Ti8In4BN3 (P-3m1, no. 164) by DFT-r2SCAN => Ti 3d PDOS at E_F (states/eV/Ti atom) 1.02, In 5s PDOS at E_F (states/eV/In atom) 0.023, In 5p PDOS at E_F (states/eV/In atom) 0.15, B 2p PDOS at E_F (states/eV/B atom) 0.076, N 2p PDOS at E_F (states/eV/N atom) 0.028
YNiRuSi2 (I-4m2, no. 119) by DFT-r2SCAN => Y 4d PDOS at E_F (states/eV/Y atom) 0.62, Ni 3d PDOS at E_F (states/eV/Ni atom) 0.41, Ru 4d PDOS at E_F (states/eV/Ru atom) 0.65, Si 3p PDOS at E_F (states/eV/Si atom) 0.22
Ca2Pt4CuGe3 (P-4m2, no. 115) by DFT-r2SCAN => Ca 3d PDOS at E_F (states/eV/Ca atom) 0.32, Pt 5d PDOS at E_F (states/eV/Pt atom) 0.51, Cu 3d PDOS at E_F (states/eV/Cu atom) 0.14, Ge 4s PDOS at E_F (states/eV/Ge atom) 0.041, Ge 4p PDOS at E_F (states/eV/Ge atom) 0.57
ZrZn4 (Fm-3m) by DFT-r2SCAN => Zr 4d PDOS at E_F (states/eV/Zr atom) 0.70, Zn 3d PDOS at E_F (states/eV/Zn atom) 0.008
Ba4Nb14O23 (Cmmm, no. 65) by DFT-r2SCAN => Ba 5d PDOS at E_F (states/eV/Ba atom) 0.031, Nb 4d PDOS at E_F (states/eV/Nb atom) 0.60, O 2p PDOS at E_F (states/eV/O atom) 0.047
SrPd4GaSn2 (R-3m) by DFT-r2SCAN => Sr 4d PDOS at E_F (states/eV/Sr atom) 0.40, Pd 4d PDOS at E_F (states/eV/Pd atom) 0.26, Ga 4s PDOS at E_F (states/eV/Ga atom) 0.060, Ga 4p PDOS at E_F (states/eV/Ga atom) 0.30, Sn 5s PDOS at E_F (states/eV/Sn atom) 0.062, Sn 5p PDOS at E_F (states/eV/Sn atom) 0.56
Y5PTe4 (I4/mmm, no. 139) by r2SCAN+rVV10 => Y 4d PDOS at E_F (states/eV/Y atom) 0.66, P 3p PDOS at E_F (states/eV/P atom) 0.053, Te 5s PDOS at E_F (states/eV/Te atom) 0.006, Te 5p PDOS at E_F (states/eV/Te atom) 0.086
Pd5Zn3 (Cmmm, no. 65) by DFT-r2SCAN => Pd 4d PDOS at E_F (states/eV/Pd atom) 0.23, Zn 3d PDOS at E_F (states/eV/Zn atom) 0.008
Ni2VGa (P4/mmm) by DFT-r2SCAN => Ni 3d PDOS at E_F (states/eV/Ni atom) 0.39, V 3d PDOS at E_F (states/eV/V atom) 0.88, Ga 4s PDOS at E_F (states/eV/Ga atom) 0.018, Ga 4p PDOS at E_F (states/eV/Ga atom) 0.15
Ca4LaS5 (I4/mmm, no. 139) by DFT-r2SCAN => Ca 3d PDOS at E_F (states/eV/Ca atom) 0.11, La 5d PDOS at E_F (states/eV/La atom) 0.80, La 4f PDOS at E_F (states/eV/La atom) 0.11, S 3p PDOS at E_F (states/eV/S atom) 0.020
TaNb2Mn9 (R-3m, no. 166) by DFT-r2SCAN => Ta 5d PDOS at E_F (states/eV/Ta atom) 1.05, Nb 4d PDOS at E_F (states/eV/Nb atom) 0.63, Mn 3d PDOS at E_F (states/eV/Mn atom) 0.64
Pd4Ge3Si (Pm) by DFT-r2SCAN => Pd 4d PDOS at E_F (states/eV/Pd atom) 0.17, Ge 4s PDOS at E_F (states/eV/Ge atom) 0.073, Ge 4p PDOS at E_F (states/eV/Ge atom) 0.25, Si 3p PDOS at E_F (states/eV/Si atom) 0.24
Fe4Rh5Cu (P4/mmm, no. 123) by DFT-r2SCAN => Fe 3d PDOS at E_F (states/eV/Fe atom) 0.48, Rh 4d PDOS at E_F (states/eV/Rh atom) 0.20, Cu 3d PDOS at E_F (states/eV/Cu atom) 0.18
Sc3Zn8Al (R3m, no. 160) by DFT-r2SCAN => Sc 3d PDOS at E_F (states/eV/Sc atom) 1.25, Zn 3d PDOS at E_F (states/eV/Zn atom) 0.013, Al 3p PDOS at E_F (states/eV/Al atom) 0.25
Ca4Au3Ge (Pmm2) by DFT-r2SCAN => Ca 3d PDOS at E_F (states/eV/Ca atom) 0.36, Au 5d PDOS at E_F (states/eV/Au atom) 0.034, Ge 4s PDOS at E_F (states/eV/Ge atom) 0.016, Ge 4p PDOS at E_F (states/eV/Ge atom) 0.73
Mg2PdBi (Pmma, no. 51) by DFT-r2SCAN => Pd 4d PDOS at E_F (states/eV/Pd atom) 0.14, Bi 6s PDOS at E_F (states/eV/Bi atom) 0.023, Bi 6p PDOS at E_F (states/eV/Bi atom) 0.60
Y4PtPTe2 (P2/m, no. 10) by r2SCAN+rVV10 => Y 4d PDOS at E_F (states/eV/Y atom) 0.84, Pt 5d PDOS at E_F (states/eV/Pt atom) 0.13, P 3p PDOS at E_F (states/eV/P atom) 0.093, Te 5s PDOS at E_F (states/eV/Te atom) 0.010, Te 5p PDOS at E_F (states/eV/Te atom) 0.099
La2Zn6In (P-3m1) by DFT-r2SCAN => La 5d PDOS at E_F (states/eV/La atom) 1.32, La 4f PDOS at E_F (states/eV/La atom) 0.11, Zn 3d PDOS at E_F (states/eV/Zn atom) 0.009, In 5s PDOS at E_F (states/eV/In atom) 0.038, In 5p PDOS at E_F (states/eV/In atom) 0.32
Ni6Cu5Ge (Immm) by DFT-r2SCAN => Ni 3d PDOS at E_F (states/eV/Ni atom) 0.79, Cu 3d PDOS at E_F (states/eV/Cu atom) 0.17, Ge 4s PDOS at E_F (states/eV/Ge atom) 0.067, Ge 4p PDOS at E_F (states/eV/Ge atom) 0.22
Ca3Co2Ga7 (Cmmm, no. 65) by DFT-r2SCAN => Ca 3d PDOS at E_F (states/eV/Ca atom) 0.27, Co 3d PDOS at E_F (states/eV/Co atom) 0.72, Ga 4s PDOS at E_F (states/eV/Ga atom) 0.033, Ga 4p PDOS at E_F (states/eV/Ga atom) 0.21
Ru5Ir (Cm, no. 8) by DFT-r2SCAN => Ru 4d PDOS at E_F (states/eV/Ru atom) 0.74, Ir 5d PDOS at E_F (states/eV/Ir atom) 0.58
Au4InSi (P-1, no. 2) by DFT-r2SCAN => Au 5d PDOS at E_F (states/eV/Au atom) 0.078, In 5s PDOS at E_F (states/eV/In atom) 0.13, In 5p PDOS at E_F (states/eV/In atom) 0.36, Si 3p PDOS at E_F (states/eV/Si atom) 0.33
Mg2NiGa (P63/mmc, no. 194) by DFT-r2SCAN => Ni 3d PDOS at E_F (states/eV/Ni atom) 0.30, Ga 4s PDOS at E_F (states/eV/Ga atom) 0.042, Ga 4p PDOS at E_F (states/eV/Ga atom) 0.53
TaCuZn (I4mm, no. 107) by DFT-r2SCAN => Ta 5d PDOS at E_F (states/eV/Ta atom) 0.93, Cu 3d PDOS at E_F (states/eV/Cu atom) 0.14, Zn 3d PDOS at E_F (states/eV/Zn atom) 0.019
LaMg5Ni (Cmcm) by DFT-r2SCAN => La 5d PDOS at E_F (states/eV/La atom) 0.82, La 4f PDOS at E_F (states/eV/La atom) 0.068, Ni 3d PDOS at E_F (states/eV/Ni atom) 0.28
UMn5P3 (Pnma, no. 62) by DFT-r2SCAN => U 6d PDOS at E_F (states/eV/U atom) 0.29, U 5f PDOS at E_F (states/eV/U atom) 1.16, Mn 3d PDOS at E_F (states/eV/Mn atom) 0.48, P 3p PDOS at E_F (states/eV/P atom) 0.094
LaMgPd2Si2 (P-3m1, no. 164) by DFT-r2SCAN => La 5d PDOS at E_F (states/eV/La atom) 0.82, La 4f PDOS at E_F (states/eV/La atom) 0.091, Pd 4d PDOS at E_F (states/eV/Pd atom) 0.26, Si 3p PDOS at E_F (states/eV/Si atom) 0.58
AgAu4Zn (C2/m, no. 12) by DFT-r2SCAN => Ag 4d PDOS at E_F (states/eV/Ag atom) 0.045, Au 5d PDOS at E_F (states/eV/Au atom) 0.079, Zn 3d PDOS at E_F (states/eV/Zn atom) 0.005
Ti3Ru4Al (I4/mmm, no. 139) by DFT-r2SCAN => Ti 3d PDOS at E_F (states/eV/Ti atom) 0.30, Ru 4d PDOS at E_F (states/eV/Ru atom) 0.21, Al 3p PDOS at E_F (states/eV/Al atom) 0.27
BaMgGe2 (Pnma) by DFT-r2SCAN => Ba 5d PDOS at E_F (states/eV/Ba atom) 0.18, Ge 4s PDOS at E_F (states/eV/Ge atom) 0.044, Ge 4p PDOS at E_F (states/eV/Ge atom) 0.17
Fe6RhPt (P4/mmm, no. 123) by DFT-r2SCAN => Fe 3d PDOS at E_F (states/eV/Fe atom) 0.44, Rh 4d PDOS at E_F (states/eV/Rh atom) 0.22, Pt 5d PDOS at E_F (states/eV/Pt atom) 0.39
V3Rh7 (C2/m, no. 12) by DFT-r2SCAN => V 3d PDOS at E_F (states/eV/V atom) 0.93, Rh 4d PDOS at E_F (states/eV/Rh atom) 0.57